Calculated properties

compound & experiment & theory & remark & result \\
\hline
CaSi on Si(111) & - & r²SCAN with HSE06 band edges & - & Schottky barrier Φ_n 0.678 eV; Schottky barrier Φ_p 0.441 eV \\
TaB2(0001) [P6/mmm]/GaN(10-10) [P6_3mc] Schottky contact & - & r²SCAN+rVV10 with HSE06 band edges & this method failed a lab check: a barrier's change between two metals on one substrate & Schottky barrier Φ_n 1.02 eV; Schottky barrier Φ_p 2.18 eV \\
Ru5Si3(010) [Pbam]/InF3(01-12) [R-3c] Schottky contact, fit 2 & - & r²SCAN+rVV10 with HSE06 band edges & this method failed a lab check: a barrier's change between two metals on one substrate & Schottky barrier Φ_n 0.910 eV; Schottky barrier Φ_p 5.53 eV \\
Au(110) [Fm-3m]/HfO2(110) [Fm-3m] Schottky contact & Au on HfO2: Schottky barrier for electrons 3.7 eV (ALD film on (100) Si, internal photoemission) & r²SCAN+rVV10 with HSE06 band edges & this method failed a lab check: a barrier's change between two metals on one substrate & Schottky barrier Φ_n 2.78 eV; Schottky barrier Φ_p 2.65 eV \\
Co(0001) [P6_3/mmc]/Ga2O3(0001) [R-3c] Schottky contact & - & r²SCAN+rVV10 with HSE06 band edges & this method failed a lab check: a barrier's change between two metals on one substrate & Schottky barrier Φ_n 1.68 eV; Schottky barrier Φ_p 2.96 eV \\
Ag(111) [Fm-3m]/GeO2(100) [P4_2/mnm] Schottky contact, fit 3 & - & r²SCAN+rVV10 with HSE06 band edges & this method failed a lab check: a barrier's change between two metals on one substrate & Schottky barrier Φ_n -0.246 eV; Schottky barrier Φ_p 4.00 eV \\
TiO2(101) (rutile type) with a V(110) overlayer & - & r²SCAN+rVV10 with HSE06 band edges & - & Schottky barrier Φ_n 0.439 eV \\
Tc(10-11) [P6_3/mmc]/InF3(10-14) [R-3c] Schottky contact & - & r²SCAN+rVV10 with HSE06 band edges & this method failed a lab check: a barrier's change between two metals on one substrate & Schottky barrier Φ_n 1.31 eV; Schottky barrier Φ_p 5.12 eV \\
FeCo(110) [Pm-3m]/GdScO3(001) [Pnma] Schottky contact & - & r²SCAN+rVV10 with HSE06 band edges & this method failed a lab check: a barrier's change between two metals on one substrate; 4f levels left out & Schottky barrier Φ_n 3.17 eV; Schottky barrier Φ_p 3.12 eV \\
Cmcm HfGe2(010) on Fm-3m CdF2(110) & - & r²SCAN+rVV10 with HSE06 band edges & this method failed a lab check: a barrier's change between two metals on one substrate & Schottky barrier Φ_n -0.0519 eV; Schottky barrier Φ_p 5.28 eV \\
NbC(100) [Fm-3m]/MgO(100) [Fm-3m] Schottky contact & - & r²SCAN+rVV10 with HSE06 band edges & this method failed a lab check: a barrier's change between two metals on one substrate & Schottky barrier Φ_n 3.34 eV; Schottky barrier Φ_p 3.35 eV \\
RuO2(110) [P4_2/mnm]/PbTiO3(100) [P4mm] Schottky contact & - & r²SCAN+rVV10 with HSE06 band edges & this method failed a lab check: a barrier's change between two metals on one substrate & Schottky barrier Φ_n 1.58 eV; Schottky barrier Φ_p 1.28 eV \\
P-6m2 NbN(10-10) on Fm-3m MgO(100) & - & r²SCAN+rVV10 with HSE06 band edges & this method failed a lab check: a barrier's change between two metals on one substrate & Schottky barrier Φ_n 4.01 eV; Schottky barrier Φ_p 2.68 eV \\
ScNi2(111) [Fd-3m]/CaO(100) [Fm-3m] Schottky contact, fit 2 & - & r²SCAN+rVV10 with HSE06 band edges & this method failed a lab check: a barrier's change between two metals on one substrate & Schottky barrier Φ_n 1.19 eV; Schottky barrier Φ_p 4.12 eV \\
monolayer PbI2 on TaS2 & - & r²SCAN+rVV10 with HSE06 band edges & this method failed a lab check: a barrier's change between two contacts, against spectra & Schottky barrier Φ_n 1.78 eV; Schottky barrier Φ_p 0.807 eV \\
Im-3m Fe(100) on Fm-3m LiF(100) & - & r²SCAN+rVV10 with HSE06 band edges & this method failed a lab check: a barrier's change between two metals on one substrate & Schottky barrier Φ_n 4.44 eV; Schottky barrier Φ_p 7.41 eV \\